DFT-r2SCAN gives Mg3Mn2N4 (No. 86) a magnetization M of 0.00 μB per atom.
DFT-r2SCAN gives Fe3Pt4 (No. 146) a magnetization M of 1.57 μB per atom.
r2SCAN+U gives Y5V2O12 (No. 2) a magnetization M of 0.00 μB per atom.
r2SCAN+rVV10 gives BiSnCl5 (P21) a magnetization M of 0.00 μB per atom.
DFT-r2SCAN predicts that FeGaB (I41/amd) has a magnetization M of 0.00 μB per atom.
DFT-r2SCAN gives Ir4B (No. 11) a magnetization M of 0.00 μB per atom.
DFT-r2SCAN gives Ba3Zn2O5 (No. 5) a magnetization M of 0.00 μB per atom.
r2SCAN+rVV10 gives zinc-blende boron nitride a magnetization M of 0.00 μB per atom.
DFT-r2SCAN gives Mn3CuPo4 (No. 111) (remark: the magnetic order is undecided) a magnetization M of 0.50 μB per atom.
DFT-r2SCAN predicts that Mn3CoAlGe (No. 99) has a magnetization M of 2.06 μB per atom.
DFT-r2SCAN gives GaSi2 (No. 166) a magnetization M of 0.00 μB per atom.
DFT-r2SCAN predicts that Mn4CoSiB2 (I4/mcm) has a magnetization M of 1.49 μB per atom.
DFT-PBEsol predicts that VNi3P3 (No. 55) has a magnetization M of 0.00 μB per atom.
DFT-r2SCAN predicts that Rb3Ba7Ni5Ir5O30 (No. 160) has a magnetization M of 0.00 μB per atom.
r2SCAN+U predicts that Ti6VTc3O20 (No. 109) has a magnetization M of 0.00 μB per atom.
DFT-r2SCAN gives Cs2KOsO6 (No. 113) (remark: the magnetic order is undecided) a magnetization M of 0.10 μB per atom.